DFT results

## Zr4N5 (C2/m)
PET-MAD-S 1.6 (machine-learned potential) results
shear modulus (Hill average): 118.5 GPa
Young's modulus (Hill average): 298.4 GPa
Poisson's ratio (Hill average): 0.259
longitudinal speed of sound in a polycrystal: 7.758 km/s
transverse speed of sound in a polycrystal: 4.427 km/s
elastic Debye temperature: 618.7 K